| compound | case | functional | remark | result |
|---|---|---|---|---|
| fluorinated monoclinic HfO2(-111), with 18.3 F per nm² | recoil ejection of HfF from the surface, kick along the outward normal to the group HfF as a whole, which has 4 Hf-O and 4 Hf-F bonds to the surface and whose Hf lies 2.02 Å below the highest atom, 1.31 nm² cell at 0 K | r2SCAN | not checked against measurements | single-point removal energy of neutral HfF with no geometry optimization 20.39 eV |
| hydrogen-terminated silicon (100)-(2×1) with singly capped dimer atoms and 1.7 × 10¹⁴ cm⁻² of chlorine in place of hydrogen | recoil ejection of SiCl from the surface, T = 0 K, supercell area 1.18 nm², outward normal recoil of the whole SiCl species, with its Si atom 1.95 Å deeper than the topmost atom and 3 Si–Si bonds to the surface | PBEsol on r2SCAN geometries | the same calculation in r2SCAN missed its lab check on differences between elements' cohesive energies | single-point removal energy of neutral SiCl with no geometry optimization 6.27 eV |
| (101) face of α-cristobalite SiO$_2$ carrying 4.9 F per nm² and then 1.2 added HF per nm² | recoil ejection of H2O from the surface, 0 K, 1.63 nm² cell, kick of H$_2$O as one unit along the outward surface normal, not covalently bound, O 0.46 Å beneath the topmost atom | HSE06 on r2SCAN geometries | not checked against measurements | single-point removal energy of neutral H$_2$O with no geometry optimization 0.15 eV |